Simulation summary

Q: What does r2SCAN give for MgSeO4 (space group I-4)?
A: The single-crystal elastic constant C33 is 17.86 GPa, the single-crystal elastic constant C44 is 5.51 GPa, the isotropic Poisson ratio (VRH) is 0.272, the longitudinal wave speed cL in a polycrystal is 2.926 km/s, the transverse acoustic velocity vT in polycrystalline form is 1.638 km/s and the Debye temperature ΘD from the average sound velocity is 205.2 K.

Q: What does PBEsol give for CdCl₆InRb (space group P312)?
A: The single-crystal elastic constant C33 is 15.32 GPa, the single-crystal elastic constant C44 is 6.51 GPa, the isotropic Poisson ratio (VRH) is 0.327, the longitudinal wave speed cL in a polycrystal is 2.819 km/s, the transverse acoustic velocity vT in polycrystalline form is 1.430 km/s and the Debye temperature ΘD from the average sound velocity is 151.9 K.

Task: estimate the HSE06 result for CuPd₉Pt₂ (space group P4/mmm).
Answer: single-crystal elastic constant C33 221.5 GPa, single-crystal elastic constant C44 66.99 GPa and isotropic Poisson ratio (VRH) 0.388

Q: What does PBEsol give for TiIrPt (space group P63/mmc)?
A: The single-crystal elastic constant C33 is 497.3 GPa, the single-crystal elastic constant C44 is 76.18 GPa, the isotropic Poisson ratio (VRH) is 0.329, the longitudinal wave speed cL in a polycrystal is 4.952 km/s, the transverse acoustic velocity vT in polycrystalline form is 2.500 km/s and the Debye temperature ΘD from the average sound velocity is 340.7 K.

Q: What does PBEsol give for C₅NNb₆ (space group P-31m)?
A: The single-crystal elastic constant C33 is 592.8 GPa, the single-crystal elastic constant C44 is 92.58 GPa, the isotropic Poisson ratio (VRH) is 0.304, the longitudinal wave speed cL in a polycrystal is 7.975 km/s, the transverse acoustic velocity vT in polycrystalline form is 4.231 km/s and the Debye temperature ΘD from the average sound velocity is 635.5 K.

Task: estimate the PBEsol result for HfZrAsP (space group P-6m2).
Answer: single-crystal elastic constant C33 248.4 GPa, single-crystal elastic constant C44 135.4 GPa, isotropic Poisson ratio (VRH) 0.253, longitudinal wave speed cL in a polycrystal 5.512 km/s, transverse acoustic velocity vT in polycrystalline form 3.168 km/s and Debye temperature ΘD from the average sound velocity 395.6 K

Task: estimate the r2SCAN result for Br₄Cs₂Yb (space group I4/mmm).
Answer: single-crystal elastic constant C33 33.70 GPa, single-crystal elastic constant C44 4.04 GPa, isotropic Poisson ratio (VRH) 0.302, longitudinal wave speed cL in a polycrystal 2.535 km/s, transverse acoustic velocity vT in polycrystalline form 1.351 km/s and Debye temperature ΘD from the average sound velocity 130.7 K

Task: estimate the r2SCAN result for BaIn₂Po₄ (space group I422).
Answer: single-crystal elastic constant C33 48.46 GPa, single-crystal elastic constant C44 13.85 GPa, isotropic Poisson ratio (VRH) 0.254, longitudinal wave speed cL in a polycrystal 2.305 km/s, transverse acoustic velocity vT in polycrystalline form 1.323 km/s and Debye temperature ΘD from the average sound velocity 126.9 K

Task: estimate the PBEsol result for Fe11Co (space group P-6m2).
Answer: single-crystal elastic constant C33 664.9 GPa, single-crystal elastic constant C44 177.0 GPa and isotropic Poisson ratio (VRH) 0.245

Task: estimate the PBEsol result for Ag₄Au (space group I4/mmm).
Answer: single-crystal elastic constant C33 155.1 GPa, single-crystal elastic constant C44 50.73 GPa, isotropic Poisson ratio (VRH) 0.379, longitudinal wave speed cL in a polycrystal 3.745 km/s, transverse acoustic velocity vT in polycrystalline form 1.653 km/s and Debye temperature ΘD from the average sound velocity 217.3 K

Q: What does HSE06 give for AlAs₂Ga₂N (space group P3m1)?
A: The single-crystal elastic constant C33 is 202.1 GPa, the single-crystal elastic constant C44 is 42.68 GPa, the isotropic Poisson ratio (VRH) is 0.317 and the Vickers hardness predicted by an empirical model is 5.548 GPa.

Task: estimate the PBEsol result for AgCu₆ (space group R-3).
Answer: single-crystal elastic constant C33 262.4 GPa, single-crystal elastic constant C44 40.32 GPa, isotropic Poisson ratio (VRH) 0.358, longitudinal wave speed cL in a polycrystal 4.839 km/s, transverse acoustic velocity vT in polycrystalline form 2.274 km/s and Debye temperature ΘD from the average sound velocity 331.7 K